r2SCAN+rVV10 run on amorphous TiO2 with 4.1 OH per nm², reaction O-H* + Ru(tmm)(CO)3 → O-Ru(CO)3(tmm·H)* (Ru(tmm)(CO)3 = tricarbonyl(trimethylenemethane)ruthenium) at a full inhibitor layer of 3-hexyne (bound by hexyne + H* → C6H11*; 2.7 per nm²), less one molecule per cell,, 1.46 nm² cell (remark: not checked against measurements; one patch of a glass that a learned potential made) finished: energy of the transition state with respect to the separated reactants = 0.49 eV, activation barrier from the adsorbed state = 1.20 eV, ΔE‡ shift of the TS level by the inhibitor (inhibited − uninhibited, best site on each) = 0.20 eV, E(adsorbed products) − E(separated reactants) = -0.75 eV
r2SCAN ΔSCF on r2SCAN+rVV10 geometries run on hydroxylated α-Al2O3(1-102), with 4.1 terminal OH and 4.1 bridging OH per nm², C atom (in C3H9Si; bonded to 3 H and Si; one of 3 alike) of the adsorbed product of the step O-H* + SiMe3(NMe2) → O-SiMe3* + HNMe2, coverage 0.82 per nm² (remark: its lab check passed, but had no case like this; the product may have lower forms) finished: EB(C 1s) (adsorbate-free surface E_vac = 0, calibrated to one experimental line) = 288.72 eV
transition-state theory on r2SCAN+rVV10 run on amorphous organosilicate dielectric (SiCOH) averaging 0.67 methyl groups per silicon atom (simulated as Si27C18O45H54), one NO molecule, at the limiting aperture of a single model cell, centered 1.68 Å from the closest atom of the undeformed glass, with a nearest contact of 2.51 Å from diffusant N to network H (remark: not checked against measurements; the glass is a bond-switching model; the search can miss sites where the gas takes an electron or reacts; one of the path's saddles is unconfirmed, so the barrier may be too low; the top is approximate, as no saddle converged; uncertain by an order of magnitude or more; a real film may be far more permeable) finished: log₁₀ gas permeability in mol·m/(m²·s·Pa), that cell, dilute limit, 25 °C = -14.2, log₁₀ gas permeability in mol·m/(m²·s·Pa), that cell, dilute limit, 200 °C = -14.1, log₁₀ gas permeability in mol·m/(m²·s·Pa), that cell, dilute limit, 400 °C = -14.0
r2SCAN run on beta-gallium(III) oxide, S_O–Va_O center, charge 0, on the O site with 3 Ga at 1.84 to 1.94 Å, atom: Ga with 2 O at 1.90 to 1.91 Å, 1 S at 2.23 Å and 1 Ga at 2.53 Å, 1.4 Å from the defect finished: ground-state partial charge on gallium from Bader analysis = 1.13 e, Bader charge difference Δq of Ga (defective minus pristine crystal) = -0.78 e
LAK + Boltzmann transport with a constant mean free path run on CrSi2-type niobium digermanide, r2SCAN lattice parameters and atomic positions (remark: the same calculation in r2SCAN missed its lab check) finished: ordinary RH (B ∥ a, B → 0, 295 K) = 2.42 ×10⁻¹⁰ m³/C, 295 K low-field ordinary Hall coefficient (B along c, electrons negative, holes positive) = 2.09 ×10⁻¹⁰ m³/C, orientationally averaged weak-field ordinary Hall coefficient at 295 K = 2.31 ×10⁻¹⁰ m³/C
PBEsol ΔSCF on r2SCAN+rVV10 geometries run on bare non-crystalline InGaZnO4, O atom (bonded to C and Si; O-C 1.42 Å, O-Si 1.64 Å) of intact adsorbed Si(OEt)4, surface coverage 0.86 nm⁻² (remark: its lab check passed, but had no case like this; one small patch, and a learned potential made the glass; at best metastable, as a reacted form is lower) finished: EB(O 1s) (adsorbate-free surface E_vac = 0, calibrated to one experimental line) = 537.63 eV, O 1s core-level shift with respect to the substrate line = 1.54 eV
r2SCAN run on interstitial F at the coincidence interface of B20 CoSi(001) with Ti-terminated TiN(111), one solute atom per 1.15 nm², matched at 6:15 surface cells, rotated by 0°, TiN strained by 1.5% and -2.4% (remark: not checked against measurements; an idealized interface, with no sites tried inside the TiN; may not be fully relaxed; the host has moments that may be an artifact; the interface was relaxed in a higher electronic state) finished: E_seg at the most stable site, relative to a bulk CoSi interstitial site (negative = bound) = -4.84 eV
RPBE on rescaled r2SCAN geometries run on AlMo3 [Pm-3n], isolated 0.93 nm thick (100) slab, slab of 7 atomic layers with two Al/Mo-terminated surfaces, conduction at 300 K along the in-plane <100> axis of higher conductivity (remark: not checked against measurements) finished: ballistic conductance per unit width G/W = 7.63 G₀/nm, area-normalized ballistic conductance = 0.632 ×10¹⁵ S/m², (G_bal/A)/(G_bal/A)_bulk = 1.12, (σ/τ)/(σ/τ)_bulk at equal constant τ = 0.868
PBE0-D3(BJ) run on gas-phase reaction Cu(Me-amd) + H2O → Cu(OH) + HMe-amd, Me-amd: N,N'-dimethylacetamidinato (remark: not checked against measurements) finished: heat of reaction at 298 K (ΔH, negative if exothermic) = 41.6 kJ/mol, reaction entropy change at 298 K, 1 bar = 14 J/(mol K)
r2SCAN + a Boltzmann size-effect model run on anti-rutile dititanium nitride, monocrystalline with (111) top facet, current flow in the plane of that facet and normal to [10-1], zero surface specularity (remark: not checked against measurements; its bulk resistivity comes from a calculation that missed its lab check) finished: 295 K resistivity of a square nanowire, 5 nm × 5 nm cross-section = 73.4 μΩ-cm, 295 K resistivity of a square nanowire, 10 nm × 10 nm cross-section = 52.7 μΩ-cm, 295 K resistivity of a square nanowire, 20 nm × 20 nm cross-section = 42.6 μΩ-cm
binary-encounter-Bethe (BEB) theory on Hartree-Fock orbitals with an ωB97M-V threshold run on gaseous Ni(EtCp)(OH), name: (ethylcyclopentadienyl)(hydroxo)nickel (remark: not checked against measurements; its ionization threshold is unsure; Hartree-Fock's electronic state may differ from DFT's) finished: total electron-impact ionization cross section Q_ion(10 eV) = 0.397 Å², total electron-impact ionization cross section Q_ion(12 eV) = 1.06 Å², total electron-impact ionization cross section Q_ion(15 eV) = 2.53 Å², total electron-impact ionization cross section Q_ion(20 eV) = 6.22 Å², total electron-impact ionization cross section Q_ion(30 eV) = 12.1 Å², total electron-impact ionization cross section Q_ion(50 eV) = 17.5 Å²
r2SCAN run on rhodium metal [Fm-3m], S bound to a monovacancy (remark: not checked against measurements) finished: base-10 logarithm of the number of vacancies per host atom needed to bind half of the sulfur atoms at 100 °C = -38.9, base-10 logarithm of the number of vacancies per host atom needed to bind half of the sulfur atoms at 400 °C = -22.4, base-10 logarithm of the number of vacancies per host atom needed to bind half of the sulfur atoms at 800 °C = -14.8
transition-state theory on optB88-vdW//r2SCAN+rVV10 run on clean Cu(111), reaction Hf(NMe2)4 → Hf(NMe2)3* + NMe2* (Hf(NMe2)4 = tetrakis(dimethylamido)hafnium) at a full inhibitor layer of iodoethane (bound by EtI → C2H5* + I*; 2.7 per nm²), supercell area 1.48 nm², p_gas = 10 Pa (remark: not checked against measurements; an unconfirmed saddle; the inhibitors move aside, over an unknown barrier; with estimated vibrations) finished: log10(k/s⁻¹) from the adsorbed state at 250 °C = -6.5
r2SCAN run on quartz (silicon dioxide) [P3_221], B_Si–Hf_Si center, charge -1, atom: Hf with 4 O at 1.89 to 1.95 Å, part of the defect finished: ground-state partial charge on hafnium from Bader analysis = 2.57 e
HISS run on interstitial H near the interfaces of the HfO2/SiO2/Si(110) structure, 0.1 Å into the amorphous SiO2 from interface 3, the second interface of SiO2 with HfO2, bonded to 1 O at charge +1, bonded to 2 Hf at charge -1, Fermi level at the VBM of Si, against H2 molecules (remark: one site in one model; not checked against measurements) finished: E_f (q = +1) = -0.16 eV, E_f (q = 0) = 2.45 eV, E_f (q = -1) = 2.48 eV
DD-PBE0 run on holes self-trapped as a peroxide in the +2 charge state in amorphous indium gallium oxide (In:Ga atomic ratio 1:5), on atoms within a few Å of an O site at the top of the valence band, originally bonded to Ga at 1.77 Å, Ga at 1.81 Å (remark: a learned potential made the glass; not checked against measurements, and a related check on crystals missed; a single hole may be bound too weakly; one site in one model) finished: effective Hubbard correlation energy U of the defect = -0.48 eV
PBEsol run on L12 scandium trialuminide, point defect Zr_Al (remark: not checked against measurements) finished: ΔE^f (hydrostatic, ΔV/V0 = -1.5%) = 112 meV, ΔE^f (hydrostatic, ΔV/V0 = +1.5%) = -108 meV, change in defect formation energy at -2% biaxial strain in the (001) plane, most favorable orientation = 149 meV, change in defect formation energy at +2% biaxial strain in the (001) plane, most favorable orientation = -277 meV, strain-induced shift in formation energy for the lowest-energy defect orientation, uniaxial stress along [100], -1% strain = 30 meV, strain-induced shift in formation energy for the lowest-energy defect orientation, uniaxial stress along [100], +1% strain = -77 meV
PBEsol run on nonpolar orthorhombic Pbcn polymorph of HfO2 at an Mn cation fraction of 6.25% and a compensating O-vacancy site fraction of 3.12%, relaxed lattice parameters and positions (zero stress), one Hf30Mn2O62 SQS, no configurational averaging (remark: not checked against measurements) finished: total energy difference with respect to the polar Pca2_1 polymorph = 88.4 meV per formula unit
ωB97M-V/SMD//B3LYP-D4 run on oxidation of the Si–Ge bond in SiH2(GeH3)-GeH3 (a cluster model of SiGe) by aqueous H2O2 in the presence of NH3, 3 further explicit waters, etchant at 1 mol/L, its parts already together, an alternative to the lowest path found, one-step oxidation (remark: this method missed its lab check; ωB97M-V's barriers for Ge and SiGe are far above those from measured etch rates) finished: maximum Gibbs energy rise from the reactants or any minimum to a later transition state at 25 °C = 97.4 kJ/mol
PBEsol run on Co2ScSi2 [I4/mmm] (remark: not checked against measurements) finished: EPC constant λ = 0.232, λtr (∥ a) = 0.265, transport EPC constant λtr (c axis) = 0.259, logarithmically averaged phonon energy ħω_log = 26.2 meV
CCSD(T)//ωB97X-D3(BJ) run on gas-phase dissociative electron attachment e⁻ + GeMe(OH)2 → Ge(OH)2 + CH3⁻ (remark: not checked against measurements) finished: 0 K thermochemical limit for the reaction = 0.91 eV
r2SCAN+rVV10//rev-vdW-DF2 run on *CH2NH2 → *CH2NH + *H on Al3Ta(110) (Al-terminated) (remark: not checked against measurements) finished: ΔE_rxn (species adsorbed separately) = 0.67 eV
ωB97M-V/SMD//B3LYP-D4 with 12 explicit outer waters run on [NbCl5(H2O)] + Cl⁻ = [NbCl6]⁻ + H2O in water (remark: this method missed its lab check; the method's mean absolute error on like measurements is 1.8 log units) finished: log K for binding at 25 °C = -5.6, standard Gibbs free energy of reaction at 25 °C = 31.9 kJ/mol
r2SCAN+rVV10 run on free-standing Hf0.5Zr0.5O2 slab (parent phase: monoclinic P21/c, orientation: (-111), cation layers: 5), layer-by-layer Hf/Zr alternation, 2 O-to-NH substitution(s) per surface in a 44 Å² cell (remark: not checked against measurements) finished: ⟨M–N⟩ bond length of 4-coordinated surface N atoms = 2.13 Å, average Bader charge of surface N_4c = -1.69 e, mean cation–NH2 bond distance for 2-fold coordinated NH2 at the surface = 2.29 Å, average Bader charge on surface NH2 groups coordinated to 2 metal atoms = -0.62 e, ⟨M–O⟩ bond length of 3-coordinated surface O atoms = 2.15 Å, average Bader charge of surface O_3c = -1.34 e
HISS run on N_O in amorphous In-Ga-Zn-O (In:Ga:Zn = 5:1:6), oxygen site, original nearest neighbors: Ga 1.84 Å, In 2.06 Å, In 2.16 Å (remark: a learned potential made the glass; not checked against measurements, and a related check on crystals missed; a single hole may be bound too weakly; one site in one model) finished: effective Hubbard correlation energy U of the defect = 0.71 eV
LAK + Boltzmann transport with a constant mean free path run on WC-type zirconium monotelluride, r2SCAN lattice parameters and atomic positions (remark: the same calculation in r2SCAN missed its lab check; its Fermi surface is small, so slight doping could change this greatly; a component's sign depends on the scattering that is assumed) finished: ordinary RH (B ∥ a, B → 0, 295 K) = 153 ×10⁻¹⁰ m³/C, 295 K low-field ordinary Hall coefficient (B along c, electrons negative, holes positive) = 0.026 ×10⁻¹⁰ m³/C, orientationally averaged weak-field ordinary Hall coefficient at 295 K = 102 ×10⁻¹⁰ m³/C
detailed balance with unit sticking on RPBE//rev-vdW-DF2 run on CH3CCH on Si-terminated hexagonal MoSi2(10-11) (remark: the same calculation in rev-vdW-DF2 missed its lab check on binding energies) finished: lg(k_des/s⁻¹) at T = 200 °C = 0.7, lg(k_des/s⁻¹) at T = 300 °C = 3.7, lg(k_des/s⁻¹) at T = 400 °C = 5.8
PBEsol run on F segregated at the Σ5 (310)[001] symmetric tilt grain boundary in bcc Mo, 1 solute atom per 0.78 nm² (remark: the same calculation in r2SCAN missed its lab check) finished: E_seg,min (from a bulk Mo substitutional site, negative if bound) = -2.30 eV
detailed balance with unit sticking on optB88-vdW//rev-vdW-DF2 run on CH3 adsorbed on Si-terminated MnP-type RhSi(011) (axes b < a < c) (remark: the same calculation in rev-vdW-DF2 missed its lab check on binding energies) finished: lg(k_des/s⁻¹) at T = 200 °C = -10.7, lg(k_des/s⁻¹) at T = 300 °C = -6.1, lg(k_des/s⁻¹) at T = 400 °C = -2.9
r2SCAN run on Ru substituting for Al at the Σ5 (310)[001] symmetric tilt grain boundary in CsCl-type NiAl, one solute atom per 0.78 nm² (remark: not checked against measurements; the host has moments that may be an artifact) finished: free-surface minus interface segregation energy per solute atom (Rice-Wang, negative = embrittling), with the most stable site on either fracture surface = 0.29 eV, work of separation with solute minus that without, per area (solute at the most stable site of either fracture surface) = 0.06 J m-2, free surface segregation energy E_seg (bulk NiAl substitutional reference, solute in its lowest-energy site on either fracture surface, exothermic negative) = -0.35 eV
PBE0-D3(BJ) run on gaseous WHBr3 finished: W-H bond length (central atom to ligand) = 1.664 Å, W-Br bond length (central atom to ligand) = 2.373 Å, intrinsic atomic orbital charge on the central W = 0.87 e, QTAIM atomic charge q(W) at the central atom = 1.64 e
RPBE + a Boltzmann size-effect model run on CaF2-type platinum dialuminide, no grain boundaries, completely diffuse surface scattering, orientation average (remark: not checked against measurements; its bulk resistivity comes from a calculation that missed its lab check) finished: 295 K resistivity of a 5 nm-thick film = 15.2 μΩ-cm, 295 K resistivity of a 10 nm-thick film = 11.3 μΩ-cm, 295 K resistivity of a 20 nm-thick film = 9.23 μΩ-cm, 295 K resistivity of a 50 nm-thick film = 7.96 μΩ-cm